DFT results

r2SCAN on r2SCAN+rVV10 geometries gives the reaction Si-N + HF → Si-F + H-N of one molecule with one Si-N bond in non-crystalline Si2N2O (attack on Si bonded to 3 O and 1 N, at one 1.73 Å bond chosen for a low-energy TS, the leaving N linking 3 Si with angles of 116° and 123° to that bond) (remark: not checked against measurements; a learned potential made the glass) an energy of the molecule beside the bond before it reacts (relative to the free gas and the empty glass) of -0.13 eV.
r2SCAN+rVV10 predicts that the reaction Si-O + HF → Si-F + H-O of one molecule with one Si-O bond in amorphous fluorinated silicon oxide (SiOF) with 7 at.% fluorine (simulation cell Si36F8O68) (one typical bond, r = 1.62 Å, θ(Si–O–Si) = 142°, nearest neighbors of attacked Si: 4 O, of leaving O: 2 Si) (remark: not checked against measurements; the glass is a bond-switching model) has an energy of the molecule beside the bond before it reacts (relative to the free gas and the empty glass) of -0.50 eV.
r2SCAN+rVV10 predicts that the reaction Ga-O + H2O → Ga-OH + H-O of one molecule with one Ga-O bond in non-crystalline Ga2O3 (one site picked for a low-lying product, d(Ga–O) = 1.79 Å, ∠Ga–O–Ga = 103°, attacked Ga bound to 4 O, leaving O to 2 Ga) (remark: not checked against measurements; a learned potential made the glass; other bonds change too; the search is unsure in glasses with a metal) has an energy of the molecule beside the bond before it reacts (relative to the free gas and the empty glass) of -1.02 eV.
r2SCAN+rVV10 gives the reaction P=O + H2O → P(OH)-OH of one molecule with one P=O bond in borophosphosilicate glass with three B and two P to 14 Si (modelled as Si28B6P4O75) (at one 1.45 Å bond picked as typical, with the attacked P bonded to O at 1.45, O at 1.56, O at 1.57 and O at 1.61 Å, and the double bond's O to 1 P) (remark: not checked against measurements; the glass is a bond-switching model) an energy of the molecule beside the bond before it reacts (relative to the free gas and the empty glass) of -0.70 eV.
rev-vdW-DF2 on r2SCAN+rVV10 geometries predicts that the reaction Si-O + HF → Si-F + H-O of one molecule with one Si-O bond in Si22C22O33H66 model of organosilicate glass (SiCOH) with a methyl-to-silicon ratio of 1 (one typical bond, r = 1.63 Å, θ(Si–O–Si) = 148°, nearest neighbors of attacked Si: 3 O and 1 C, of leaving O: 2 Si) (remark: not checked against measurements; the glass is a bond-switching model) has an energy of the molecule beside the bond before it reacts (relative to the free gas and the empty glass) of -0.32 eV.
r2SCAN on r2SCAN+rVV10 geometries gives the reaction Si-OH + H2O → Si-OH + H2O of one molecule with one Si-OH bond in amorphous SiO2 with one OH group to six Si (modelled as Si36O75H6) (at one 1.6 Å bond picked as typical, with the attacked Si bonded to 4 O, and the leaving O to 1 H and 1 Si at an angle of 126° to the bond) (remark: not checked against measurements; the glass is a bond-switching model; other bonds change too) an energy of the molecule beside the bond before it reacts (relative to the free gas and the empty glass) of 0.19 eV.
PBE0-D3(BJ) on r2SCAN+rVV10 geometries predicts that the reaction Si-N + HF → Si-F + H-N of one molecule with one Si-N bond in non-crystalline Si3N4 (for one 1.66 Å Si–N bond chosen for its low-energy transition state, attacked Si coordinated by 4 N, leaving N by 3 Si, Si–N–Si angles 113° and 121° to that bond) (remark: not checked against measurements; a learned potential made the glass) has an energy of the molecule beside the bond before it reacts (relative to the free gas and the empty glass) of -0.52 eV.
rev-vdW-DF2 on r2SCAN+rVV10 geometries predicts that the reaction Hf-O + H2 → Hf-H + H-O of one molecule with one Hf-O bond in non-crystalline HfSiO4 (one bond chosen as representative, 2.06 Å long, coordination 6 O at the attacked Hf and 3 Hf at the leaving O, angles to the bond at that O 111° and 115°) (remark: not checked against measurements; a learned potential made the glass; the search is unsure in glasses with a metal) has an energy of the molecule beside the bond before it reacts (relative to the free gas and the empty glass) of 0.06 eV.